Calculated properties

rhombohedral Y₄Ti₃SnO₁₄ (R-3m); r²SCAN; ρ: 5.31 g cm⁻³; energy relative to competing phases: 10 meV per atom; energy of cohesion: 6.79 eV atom⁻¹
KAs(001) (P2₁2₁2₁) on top of CsN₃(101) (I4/mcm); r2SCAN+rVV10 with HSE06 band edges; valence band offset (KAs relative to CsN₃): 3.40 eV; conduction band offset (KAs relative to CsN₃): -0.661 eV
Li(100) (Im-3m)/CaTa₄O₁₁(11-22) (P6₃22) interface; r2SCAN+rVV10 with HSE06 band edges (remark: this method failed a lab check: a barrier's change between two metals on one substrate); electron barrier height: 0.575 eV; hole barrier height: 4.38 eV
bilayer with PtSeS on top of MgAl₂Se₄; r2SCAN+rVV10 with HSE06 band edges; conduction band offset (PtSeS relative to MgAl₂Se₄): -1.28 eV
β-Al₀.₅In₀.₅GaO₃–β-In₀.₂₅Ga₁.₇₅O₃ heterointerface (substrate: β-In₀.₂₅Ga₁.₇₅O₃(010)); a dielectric-dependent hybrid + spin-orbit coupling; conduction band offset (β-In₀.₂₅Ga₁.₇₅O₃ relative to β-Al₀.₅In₀.₅GaO₃): -0.157 eV; theoretical Eg(β-Al₀.₅In₀.₅GaO₃): 4.69 eV; theoretical Eg(β-In₀.₂₅Ga₁.₇₅O₃): 4.75 eV
ThN(100) (Fm-3m) grown on Cu(100) (Fm-3m); r2SCAN+rVV10; W_sep: 2.42 J m⁻²; shortest film–substrate distance: 3.20 Å; contact potential difference Φ(ThN) − Φ(Cu): -2.07 eV
Li(110) (Im-3m)/CuGaTe₂(110) (I-42d) interface; r2SCAN+rVV10 with HSE06 band edges (remark: this method failed a lab check: a barrier's change between two metals on one substrate); electron barrier height: 0.346 eV; hole barrier height: 0.853 eV
Ca₂Ta₂O₇(100) (Fd-3m) grown on Cu₂ZnSnS₄(001) (I-4); r2SCAN+rVV10; W_sep: 1.91 J m⁻²; shortest film–substrate distance: 1.92 Å; interface dipole barrier: 0.0112 eV
PtRu on amorphous HfO2; r²SCAN (remark: a learned potential made the glass; this method failed a lab check: effective work function on HfO₂); effective gate work function φm,eff: 4.77 eV
Ge(100) (Fd-3m) grown on YCuS₂(100) (Pnma), coincidence cell 2; r2SCAN+rVV10; W_sep: 0.866 J m⁻²; shortest film–substrate distance: 2.34 Å; interface dipole barrier: 0.364 eV
Ni₂Si(100) (Pnma) grown on SrMoO₄(112) (I4₁/a); r2SCAN+rVV10 (remark: this method failed a lab check: work of separation); W_sep: 1.17 J m⁻²
CaTi₂O₄(001) (Cmcm) grown on SmRh(110) (Pm-3m); r2SCAN+rVV10; W_sep: 1.90 J m⁻²; shortest film–substrate distance: 2.11 Å; contact potential difference Φ(CaTi₂O₄) − Φ(SmRh): -0.595 eV